First-principles data

Compound & Space group & Functional & Remark & m_e* [m_0] \\
\hline
K₂SBr₃Cl₃ & Fmm2, no. 42 & WC & - & 0.38 \\
Ga3Al2N2P3 & I-4m2 & HSE12s & - & 0.20 \\
LiCaGaF₆ & P312, no. 149 & optB88-vdW & - & 0.65 \\
CdTaNbO₆ & Cm, no. 8 & MS-PBEl & doubtful & 2.49 \\
Na₃Ba₃PBi₂ & P6̄2m, no. 189 & HISS & - & 0.17 \\
Sn₃S₄Se₂ & C2/m, no. 12 & r²SCAN+D3(BJ) & doubtful & 0.40 \\
Pb₄S₂SeTe & R3̄m, no. 166 & r²SCAN & doubtful & 0.16 \\
FeTaNbO₆ & Cm, no. 8 & r²SCAN & - & 1.81 \\
LiAgHgBr4 & I-4 & SCAN+rVV10 & - & 0.33 \\
InGa₃Al₂N₆ & P31m, no. 157 & N12-SX & - & 0.26 \\
ordered Al₀.₂₅In₀.₇₅Br₃ & C2, no. 5 & rev-vdW-DF2 & - & 0.38 \\
ordered InTe₀.₅S₀.₅ & Pmn2₁, no. 31 & HSE & doubtful: the k-points may have missed a band edge, or a crossing of bands & 0.26 \\